DFT results

[rev-vdW-DF2] reaction AlH(Me-amd)* → Al(Me-amd)* + H* on Al/Cu-terminated θ-CuAl2(101), Me-amd: N,N'-dimethylacetamidinate: TS Al···H distance (bond cleavage) = 2.56 Å, transition-state imaginary-mode wavenumber with immobile slab atoms, sign dropped = 171 1/cm, total net Bader charge of the adsorbed species in the TS geometry = -0.55 e, ZPE difference between transition state and initial state = -0.03 eV